Computed values

With HSE06, we obtain for Al on Ti's site in a stack of amorphous HfO2 between TiN(111) electrodes with 5.2 more O per nm² (in the electrode's outer plane at interface 1, at a site bonded to 3 N + 3 O, 8.6×10¹³ per cm²) (remark: one site in one model; run without spin; a hybrid's energy for a metal is a doubtful reference; not checked against measurements) a formation energy at the electrode's Fermi level (against fcc Al and hcp Ti) of 1.24 eV.